Calculated properties

DFT (r2SCAN) gives NiAs-type MgS [P63/mmc] a heat of formation of -1.65 eV per atom. Experimentally, MgS (Fm-3m) has a formation enthalpy of -84.39 kcal/mol, or -1.83 eV/atom (298 K).

r²SCAN+U+rVV10 gives MoCl<sub>2</sub> [I4/mmm] a D<sub>calc</sub> of 3.69 g/cm³ and a signed distance to the hull of all other phases (positive above) of 244 meV/atom. Measurements on MoCl2 (Cmce) find a density of 3.714 g/cm³ (given as specific gravity).

DFT (r2SCAN) predicts that Y<sub>2</sub>Pt<sub>3</sub>Si [P-1] (no spin) has a D<sub>calc</sub> of 11.39 g/cm³, an E<sub>coh</sub> per atom of 6.26 eV per atom and an electronic DOS g(E<sub>F</sub>) of 0.424 per eV per atom.

r²SCAN+rVV10 gives W<sub>2</sub>O<sub>5</sub>Cl<sub>2</sub> [C2/c] a magnetic moment of 0.00 μB/atom.

DFT (r2SCAN) predicts that Ba<sub>2</sub>Ac<sub>3</sub>As<sub>4</sub> [C2/m] has a D<sub>calc</sub> of 5.99 g/cm³, a signed distance to the hull of all other phases (positive above) of 43 meV/atom and an E<sub>coh</sub> per atom of 4.42 eV per atom.

DFT (PBE) predicts that KFeF4 [Cmc21] has a theoretical band gap of 1.64 eV.

DFT (r2SCAN) predicts that Nb3Ni20Be6 [Fm-3m] has a heat of formation of -0.23 eV per atom.

G0W0 from r²SCAN gives BiAu<sub>3</sub>S<sub>3</sub> [R3c] (start: r²SCAN) a minimum over k of E<sub>c</sub>(k) − E<sub>v</sub>(k) in r2SCAN-based G0W0 of 2.08 eV and a smallest vertical gap minus band gap by single-shot GW on r2SCAN orbitals of 0.31 eV.